Computed values

With r²SCAN, we obtain for BaSi7P10 in #1 (absolute temperature 300 K) a cubic anharmonic force as a percentage of the harmonic force at classical thermal displacements of 15, a Γ_4ph as a percentage of Γ_total for heat-carrying phonons of 5 and a percentage contribution of tunneling to thermal conductivity of 3.
Calculations on InSiS3 in #162 (absolute temperature 300 K) with r²SCAN+rVV10 yield a cubic anharmonic force as a percentage of the harmonic force at classical thermal displacements of 16, a Γ_4ph as a percentage of Γ_total for heat-carrying phonons of 6 and a percentage contribution of tunneling to thermal conductivity of 3.
Calculations on CsIO3 in #160 with r²SCAN yield a square of the largest thickness-shear coupling factor k of 22.7 %, a thin-film piezo coefficient e31f (max.) of 0.39 C/m² and a highest figure of merit for piezoelectric energy harvesting of 2.0 GPa.
With PBEsol+SOC, we obtain for Sn5Te6 in #166 an electrical resistivity at 300 K of 77.0 μΩ cm.
Calculations on electrons in ScWN3 in P21/m with r²SCAN+SOC yield a largest ratio of power factor to scattering time at 300 K of 6.4 ×10¹⁰ W/(m K² s), a largest ratio of power factor to scattering time at 600 K of 19 ×10¹⁰ W/(m K² s) and a largest ratio of power factor to scattering time at 900 K of 31 ×10¹⁰ W/(m K² s).
Calculations on rocksalt SrO in #225 with r²SCAN yield a Sr-projected ⟨ω_ph⟩ of 145 1/cm and an O-projected ⟨ω_ph⟩ of 300 1/cm.
Calculations on K4P2O7 in #194 with HSE yield an optical permittivity ε_opt of 2.16, a RI of 1.47, an optical birefringence of 0.014, a sub-bandgap reflectance of 0.036 and an electronic polarisability of 15.1 Å³ per formula unit. When K4P2O7 (phase not stated) is measured, the refractive index is 1.502 (at 589 nm, along c).
Calculations on Ca3GeSe4 in #25 (absolute temperature 300 K) with r²SCAN+rVV10 yield an a-axis lattice thermal conductivity of a single 100 nm grain of 2.9 W/mK, a κ_L along b in a single 100 nm grain of 1.5 W/mK and a κ_L ∥ c (within one 100 nm grain) of 2.3 W/mK.